Computed values

DFT (r2SCAN) run on CrWO4 in C2/m, monoclinic finished: energy of formation = -2.35 eV/atom
r2SCANh run on LiNbMoO6 in P-421m, tetragonal finished: energy of formation = -2.47 eV/atom
r2SCAN+U run on CuBe2CoO4 in P-3m1, trigonal finished: energy of formation = -2.04 eV/atom
hybrid DFT (HSE06) run on NaCl-type BaPo finished: energy of formation = -1.84 eV/atom
rev-vdW-DF2 run on BaBOF3 in P21/c finished: energy of formation = -3.43 eV/atom
DFT (PBEsol) run on Ca5Sm2Rh in C2/m finished: energy of formation = -0.16 eV/atom
DFT (r2SCAN) run on NpO3 in R-3c, rhombohedral finished: energy of formation = -2.94 eV/atom
DFT (r2SCAN) run on B-Ta2O5 in C2/c, monoclinic finished: energy of formation = -3.10 eV/atom; vs lab value: Ta2O5 (β): formation enthalpy = -489 kcal/mol (powder, 298.15 K, combustion bomb calorimetry)
hybrid DFT (HSE06) run on WMoGe2As2 in Cm, monoclinic finished: energy of formation = -0.14 eV/atom
vdW-DF-cx run on CaYTe2 in P-3m1, trigonal finished: energy of formation = -1.54 eV/atom
DFT (r2SCAN) run on Nb2CN in R-3m finished: energy of formation = -0.93 eV/atom
r2SCAN+rVV10 run on Pt4Ge3SiTe4 in R3 finished: energy of formation = -0.49 eV/atom
DFT (r2SCAN) run on B2 ReAl finished: energy of formation = -0.01 eV/atom
DFT (r2SCAN) run on TiNbMn2Ni4Sb4 in I-4, tetragonal finished: energy of formation = -0.43 eV/atom
DFT (r2SCAN) run on FeCo3 in P63/mmc, hexagonal finished: energy of formation = 0.06 eV/atom
r2SCAN+rVV10 run on K2MgTe2 in Cmc21, orthorhombic finished: energy of formation = -1.20 eV/atom
DFT (r2SCAN) run on Ca2Cu9Au in Immm, orthorhombic finished: energy of formation = -0.18 eV/atom
DFT (r2SCAN) run on YZrPd6 in Fm-3m, cubic finished: energy of formation = -0.88 eV/atom
DFT (r2SCAN) run on Sm2Au9Al3 in C2/c, monoclinic finished: energy of formation = -0.66 eV/atom
DFT (r2SCAN) run on ZrH2S in R3m, rhombohedral, nonmagnetic calculation finished: energy of formation = -1.03 eV/atom
DFT (r2SCAN) run on ScSbO4 in P21212, orthorhombic finished: energy of formation = -2.54 eV/atom
DFT (r2SCAN) run on Zr4S5 in C2/m finished: energy of formation = -1.78 eV/atom
DFT (r2SCAN) run on ScHf4Ir3Pt2Sn2Bi2Te in Imm2 finished: energy of formation = -0.92 eV/atom
HSE06+D3 run on Sb2OSeS in C2/m, monoclinic finished: energy of formation = -0.62 eV/atom